DFT results

r2SCAN+rVV10, Reuss's bound at 300 K run on Na2ZnSiSe4 (space group I-42m, No. 121) finished: vdW-corrected r2SCAN Reuss bound on the bulk modulus at T = 300 K = 30 GPa